Computed values

- La2Pd3Au4 (space group Fmmm, #69), -2% biaxial strain in the (100) plane: r²SCAN N(E) within ~0.2 eV of EF 0.390 states/eV per atom, E_strained − E_unstrained 12.04 meV per atom, mean in-plane stress σ∥ (positive = tensile) -4.893 GPa